{"compound": "monoclinic Fe5 Ga1", "space_group": "#12", "system": "spins ferromagnetic", "method": "LDA", "formation energy [eV per atom]": -0.09}
{"compound": "orthorhombic C1 Hf3 N2 Nb1", "space_group": "#44", "method": "LDA", "remark": "doubtful: it includes the strain energy of another functional's geometry", "formation energy [eV per atom]": -1.40}